DFT results

We ran MACE-MPA-0+D3(BJ) (machine-learned potential) on the (1 1 0) surface of chalcopyrite copper indium disulfide (7.9 Å thick film) and found that its surface energy σ is 0.67 J m-2.